Simulation summary

crystal	space group	case	functional	remark	result
Os2 Si2 Y1	I4/mmm	-	r²SCAN+SOC	-	density of states N(E) averaged over approximately EF ± 0.2 eV 0.558 states/eV per atom
Al6 Co1 Cu2 Ru1	P3m1	neutral Cu-site vacancy (V_{Cu}) (next to 8 Al and 3 Co), 30-atom cell, from the pure elements	LDA	doubtful: it includes the strain energy of another functional's geometry	E_f 1.42 eV
Ru2 V3	P4/mmm	(110) slab, 6.3 Å film	vdW-DF3-opt1	-	work function 4.87 eV
Co2 Fe1 In1 N1	P4/mmm	-	PBEsol	-	density of states N(E) averaged over approximately EF ± 0.4 eV 1.004 states/eV per atom; spin polarisation in the vicinity of the Fermi level -30.77 %; largest local magnetic moment (spin contribution) 1.526 Bohr magnetons
Pb7S5SeTe	Imm2	neutral S vacancy (site 2 of 5), 28-atom cell	PBEsol	-	calculated electronic gap between occupied and empty levels 0.000 eV
KMnCl3	P21/m	(010) surface, 7.8 Å film	HSE06	not the ground state	surface energy γ 0.11 J/m^2
Ge1 O4 Ti1	C2/m	(100) slab, 14.0 Å film	rigid-ion Morse (force field)	-	surface energy γ 1.39 J/m^2
In3BNP3	Cm	-	vdW-DF2	-	formation energy from the elements -0.03 eV per atom
Ca3Ag2Ge4	C2/m	(010) surface, 6.5 Å film	BEEF-vdW	doubtful: it includes the strain energy of another functional's geometry	surface energy γ 0.74 J/m^2
In1 La8 Mg2	C2/m	(110) slab, 10.4 Å film	r²SCAN+SOC	-	surface energy γ 0.87 J/m^2
ZrWMoN2	Cc	(010) surface, 5.2 Å film	PBEsol	-	density of states N(E) averaged over approximately EF ± 0.2 eV 0.527 states/eV per atom
La4CoBiSb	Amm2	-	PBEsol	-	bulk elastic modulus 52 GPa
ordered Si₀.₅Ge₀.₃₇₅Sn₀.₁₂₅	C2	-	GFN1-xTB (tight binding)	-	calculated electronic gap between occupied and empty levels 0.045 eV
trivanadium silicide (V₃Si)	C2	substitutional Ga impurity at the Si site (Ga_{Si}), 1 in 8	HSEsol	doubtful: the cell isn't fully relaxed	density of states N(E) averaged over approximately EF ± 0.4 eV 0.474 states/eV per atom
TaPdZn2	P4/mmm	-	SevenNet-0 (machine-learned potential)	doubtful: it relaxed to a cell whose proportions differ from the given one's by over 8%	volume per atom 15.4 Å³ per atom
AuCu7	Fm-3m	neutral Cu-on-Au antisite, 32-atom cell	optB86b-vdW	-	density of states N(E) averaged over approximately EF ± 0.4 eV 0.312 states/eV per atom